DFT results

Y2RhIrAl4 (space group Amm2) was studied in r2SCAN, where its interband ε2 (0.5 eV) equals 51, its interband ε2 (0.75 eV) equals 36, its interband ε2 (1 eV) equals 26, its interband ε2 (1.25 eV) equals 23, its interband ε2 (1.5 eV) equals 19 and its interband ε2 (2 eV) equals 16.

Within r2SCAN, Ni2Pd13 (space group P-1) is found to have a plasma frequency of 4.67 eV, a rms Fermi velocity of 3.37 ×10⁵ m/s, a resistivity times mean free path of 10.7 ×10⁻¹⁶ Ω m², a lowest plasma frequency of 4.37 eV, a highest plasma frequency of 4.93 eV and a resistivity times mean free path along best axis of 9.83 ×10⁻¹⁶ Ω m².

Within r2SCAN+SOC, Cs2RbMgBr5 (space group Immm) is found to have a valence spin splitting of 0.00 meV, a valence spin splitting coefficient α of 0.00 eV Å, a conduction spin splitting of 0.00 meV and a conduction spin splitting coefficient α of 0.00 eV Å.

CaPd2Sb2 (space group I4/mmm) was studied in r2SCAN, where its quadrupole coupling size (Pd) equals 14.9 MHz, its highest NQR line (Pd) equals 4.46 MHz, its field gradient Vzz (Sb) equals 16.7 ×10²¹ V/m², its field gradient's asymmetry (Sb) equals 0.00, its quadrupole coupling size (Sb) equals 220 MHz and its highest NQR line (Sb) equals 66.0 MHz.

PtAsS (space group P213) was studied in r2SCAN, where its states at Fermi level with spin-orbit coupling equals 0.54 per eV per atom.

Cu3PSe2S2 (space group Pmn21) was studied in r2SCAN, where its field gradient Vzz (P) equals -0.80 ×10²¹ V/m², its field gradient's asymmetry (P) equals 0.24, its field gradient Vzz (S) equals 17.2 ×10²¹ V/m², its field gradient's asymmetry (S) equals 0.04, its quadrupole coupling size (S) equals 28.8 MHz and its highest NQR line (S) equals 14.4 MHz.

Sr2HgAs2 (space group Cmc21) was studied in r2SCAN+rVV10, where its electron mass (along b) equals 0.10 m_e, its electron mass (along a) equals 0.13 m_e and its electron mass (along c) equals 0.13 m_e.

Sr6FeTi3O14 (space group P4mm) was studied in r2SCAN+U, where its mean Bader charge (Sr) equals 1.61 e, its mean Bader charge (Fe) equals 1.95 e, its mean Bader charge (Ti) equals 2.37 e and its mean Bader charge (O) equals -1.33 e.

Within r2SCAN, SrMg2Ga2 (space group I4/mmm) is found to have a mean Bader charge (Sr) of 1.35 e, a mean Bader charge (Mg) of 1.35 e and a mean Bader charge (Ga) of -2.03 e.

Within r2SCAN+rVV10, Cs2SiTe2Se (space group C2/m) is found to have an electrons per atom (filled shells, Cs 5p) of 6.0, a band centre from the valence band top (filled shells, Cs 5p) of -8.18 eV, an electrons per atom (filled shells, Si 3p) of 2.4, an electrons per atom (filled shells, Te 5s) of 1.8, a band centre from the valence band top (filled shells, Te 5s) of -9.82 eV and an electrons per atom (filled shells, Te 5p) of 4.8.

Ag2Mn2GeS6 (space group C2/m) was studied in r2SCAN, where its distance to the next valence band of its spin equals 0.26 eV.

Within r2SCAN+U, Mg14ZnMnO16 (space group P4/mmm) is found to have an elastic constant (C11) of 298 GPa, an elastic constant (C12) of 103 GPa, an elastic constant (C13) of 102 GPa, an elastic constant (C33) of 299 GPa, an elastic constant (C44) of 145 GPa and an elastic constant (C66) of 145 GPa.

Within r2SCAN, Zr6CuSe2 (space group P-62m) is found to have an elastic constant (C11) of 210 GPa, an elastic constant (C12) of 88.9 GPa, an elastic constant (C13) of 83.3 GPa, an elastic constant (C33) of 189 GPa and an elastic constant (C44) of 71.5 GPa.

Within r2SCAN+U, LiNiCo2F8 (space group Cmmm) is found to have a site moments (Ni) of -1.73 μB and a site moments (Co) of 2.90 μB.

Within r2SCAN, MgZrMn4 (space group F-43m) is found to have a colour CIELAB (L*) of 80, a colour CIELAB (a*) of 3, a colour CIELAB (b*) of 4 and a colour CIELAB (C*) of 5.

LaRuIn2 (space group Cmcm) was studied in r2SCAN, where its colour CIELAB (L*) equals 74, its colour CIELAB (a*) equals 0.00, its colour CIELAB (b*) equals 0.00 and its colour CIELAB (C*) equals 0.00.

Within r2SCAN, BaPtO3 (space group P63mc) is found to have a field gradient Vzz (Ba) of 8.05 ×10²¹ V/m², a field gradient's asymmetry (Ba) of 0.00, a quadrupole coupling size (Ba) of 45.9 MHz, a highest NQR line (Ba) of 23.0 MHz, a field gradient Vzz (O) of -13.1 ×10²¹ V/m² and a field gradient's asymmetry (O) of 0.31.

dysprosium chromate (space group I4122) was studied in HSE06 (remark: 4f levels left out), where its theoretical band gap equals 2.0 eV.

Within r2SCAN, Na2MgB4N4H20 (space group I41/a) is found to have an electrons per atom (filled shells, B 2p) of 2.5, a band centre from the valence band top (filled shells, B 2p) of -1.95 eV, an electrons per atom (filled shells, N 2p) of 4.4, a band centre from the valence band top (filled shells, N 2p) of -3.73 eV, an electrons per atom (filled shells, H 1s) of 0.8 and a band centre from the valence band top (filled shells, H 1s) of -3.22 eV.

Within r2SCAN, Sr2CuAg4Al5 (space group Amm2) is found to have a resistivity times mean free path along worst axis of 29.9 ×10⁻¹⁶ Ω m².

Within r2SCAN, LaAgZn2 (space group F-43m) is found to have a formation energy of -0.2 eV per atom.

Sr3Zn2Ga2 (space group C2/m) was studied in r2SCAN, where its elastic constant (C44) equals 26.2 GPa, its elastic constant (C55) equals 15.0 GPa, its elastic constant (C66) equals 19.0 GPa, its elastic constant (C15) equals 3.6 GPa, its elastic constant (C25) equals -3.2 GPa and its elastic constant (C35) equals 7.2 GPa.

Within r2SCAN+rVV10, the 119Sn nuclear gamma resonance (NGR) spectrum of SrSnTeSe (space group Pmm2) is found to have an isomer shift against CaSnO3 or SnO2 (Sn) of 3.55 mm/s, a quadrupole splitting (Sn) of 0.17 mm/s, a field gradient Vzz (Sn) of -1.87 ×10²¹ V/m² and a field gradient's asymmetry (Sn) of 0.85.

Pt6Zn8Al (space group R-3) was studied in r2SCAN, where its resistivity times mean free path along worst axis equals 12.3 ×10⁻¹⁶ Ω m².

Within r2SCAN, Y3AgIn5 (space group P-62m) is found to have a volume of 25 Å³ per atom.

Within r2SCAN, Pd3CuAg2 (space group P-3m1) is found to have an interband ε2 (3 eV) of 9.7 and an interband ε2 (5 eV) of 5.0.

Within r2SCAN, Sr2IrAuAl4 (space group Amm2) is found to have an interband ε2 (3 eV) of 9.7 and an interband ε2 (5 eV) of 5.2.

CaLaRh2Ga4 (space group Amm2) was studied in r2SCAN, where its mean Bader charge (Ca) equals 1.37 e, its mean Bader charge (La) equals 1.42 e, its mean Bader charge (Rh) equals -1.23 e and its mean Bader charge (Ga) equals -0.09 e.

Within r2SCAN, Ti4Ir2Zn3 (space group C2/m) is found to have a plasma frequency of 2.75 eV, a rms Fermi velocity of 2.50 ×10⁵ m/s, a resistivity times mean free path of 18.1 ×10⁻¹⁶ Ω m², a lowest plasma frequency of 2.26 eV, a highest plasma frequency of 2.98 eV and a resistivity times mean free path along best axis of 16.2 ×10⁻¹⁶ Ω m².

BaPd3Pt2 (space group P6/mmm) was studied in r2SCAN, where its unscreened plasma energy of free electrons equals 4.26 eV, its least unscreened plasma energy over polarisations equals 3.32 eV, its lowest plasmon equals 7.18 eV, its plasmonic quality −ε1/ε2 at 633 nm equals 0.42, its sunlight absorbed by an opaque piece equals 38 % and its daylight through a 10 nm film equals 25 %.

Within r2SCAN+SOC, Ba6Nb2O11 (space group P1) is found to have a r2SCAN gap with the coupling of 3.91 eV.

KAsClF3 (space group P-1) was studied in r2SCAN, where its elastic constant (C45) equals -1.1 GPa, its elastic constant (C46) equals -2.4 GPa and its elastic constant (C56) equals -0.5 GPa.